r²SCAN predicts that the Be(Y) defect in YAG (YAG) (remark: this charge state isn't settled) has a Bader charge of the Be atom in charge state +2 of 1.78 e and a Bader charge of the Be atom in charge state -1 of 1.77 e. r2SCAN+rVV10 gives the Be(Ge) defect in Ge4SeS3 [P-1] (alloy with ordered site occupancy, 2i crystallographic site with 3 adjacent sulfur atoms, 2.44 Å away on average) a Bader charge of the Be atom in charge state 0 of 1.67 e and a Bader charge of the Be atom in charge state -2 of 1.60 e. r²SCAN gives Be on Ga's site in alpha-Ga2O3 [R-3c] a Bader charge of the Be atom in charge state +3 of 1.76 e, a Bader charge of the Be atom in charge state +2 of 1.76 e, a Bader charge of the Be atom in charge state +1 of 1.77 e and a Bader charge of the Be atom in charge state -1 of 1.77 e.